Simulation summary

Task: estimate the HSE result for the strontium magnesium oxide SrMgO₄ in C2 (+1.5% (100) biaxial strain, out-of-plane dimension fixed).
Answer: absorption edge at α = 10 μm⁻¹ 5.560 eV, R(589 nm) 6.515 %, 589 nm refractive index 1.685, 589 nm extinction coefficient 0.000, 193 nm refractive index 1.937 and 193 nm extinction coefficient 0.263

Task: estimate the GAM result for the lead cobalt sulfide PbCoS₂ in P4/nmm (opposite spins on successive (110) layers) (remark: doubtful).
Answer: total magnetic moment per atom 0.0 μ_B/atom

Task: estimate the r²SCAN result for Ba2BiAsO6 in R-3 (on the lattice of Ba2BiSbO6) (remark: doubtful).
Answer: compression modulus 94 GPa

Q: What does GGA-PBEsol give for the nickel tin antimonide Ni₅SnSb in P4/mmm?
A: The electronic DOS in a window of about ±0.2 eV centered on the Fermi energy is 0.521 states/eV per atom.

Q: What does MACE-MPA-0 (machine-learned potential) give for Cu₂AgAsS₄ in Pmn2₁?
A: The atomic volume is 20 A^3/atom.

Q: What does HSE give for CdZn5Se4Te2 in P31m (+1.6% biaxial strain in the (0001) plane)?
A: The lattice parameter a is 7.352 Å, the c lattice constant is 6.799 Å, the calculated density is 5.271 g/cm^3, the mean nearest-neighbour (NN) spacing is 2.532 Å, the smallest first-neighbour distance of selenium is 2.479 Å and the longest Se–X distance (X = first-shell neighbor) is 2.699 Å.

Q: What does GGA-PBEsol give for intermetallic CdSnBi₂ in Pmmn (same cell size and shape as HgSnBi₂)?
A: The electronic DOS in a window of about ±0.2 eV centered on the Fermi energy is 0.487 states/eV per atom.

Task: estimate the GGA-PBEsol result for PdAu2In6 in C2/m (Immm order).
Answer: calculated bandgap 0.0 eV